DFT results

| compound | case | functional | remark | initial-state ΔBE(O 1s) vs. the O mean in the defect-free film [eV] | initial-state O 1s core-level shift (CLS) from the same atom's binding energy in the pristine structure [eV] |
|---|---|---|---|---|---|
| InGaZnO₄ in a low-density amorphous state at 4.75 g/cm³ | O atom (bonded to 1 In and 3 Zn; 3.27 Å from the defect) at interstitial H (charge +1; as a hydroxyl; nearest metals In at 2.5 Å, In at 2.6 Å, In at 2.7 Å, Zn at 2.9 Å and Ga at 3.2 Å) | r2SCAN | not checked against measurements; a learned potential made the glass; without the cell's charged background, about 0.2 eV higher per unit of positive charge; with the core hole its sign may differ | 0.25 | 0.08 |